Calculated properties

According to PBEsol, In3PAs2 (space group Imm2) (remark: without LO-TO splitting) has an ω_max(Γ) of 306 1/cm. According to PET-OMat-S+D3(BJ) (machine-learned potential), HfNa2I6 (space group R-3) (remark: without LO-TO splitting) has an ω_max(Γ) of 167 1/cm. At the PBEsol level, AuNa2Rb3Sb2 (space group R-3m) (remark: without LO-TO splitting) shows an ω_max(Γ) of 162 1/cm. According to PBEsol, Ga2Al2NP3 (space group P3m1) (remark: without LO-TO splitting) has an ω_max(Γ) of 588 1/cm. At the PET-OMat-S (machine-learned potential) level, Nb4Ru5Ni (space group C2/m) (remark: without LO-TO splitting) shows an ω_max(Γ) of 242 1/cm. According to PBEsol, RuTl2Cl2Br4 (space group C2/m) (remark: without LO-TO splitting) has an ω_max(Γ) of 329 1/cm. At the PET-OMat-S (machine-learned potential) level, Pd2PtFe3 (space group Pmmm) (remark: without LO-TO splitting) shows an ω_max(Γ) of 255 1/cm. According to MACE-MPA-0 (machine-learned potential), Zr8N2O (space group C2/m) (remark: without LO-TO splitting) has an ω_max(Γ) of 467 1/cm. According to PET-MAD-S 1.6 (machine-learned potential), SnPt2MgSr (space group I-4m2) (remark: without LO-TO splitting) has an ω_max(Γ) of 257 1/cm. According to PET-OMat-S (machine-learned potential), CaMn2NP (space group Cmcm) (remark: without LO-TO splitting) has an ω_max(Γ) of 686 1/cm. According to PET-OMat-S (machine-learned potential), PtSbSe (space group P3m1) (remark: without LO-TO splitting) has an ω_max(Γ) of 168 1/cm. At the PET-OMat-S (machine-learned potential) level, YRhAu2 (space group I4/mmm) (remark: without LO-TO splitting) shows an ω_max(Γ) of 177 1/cm.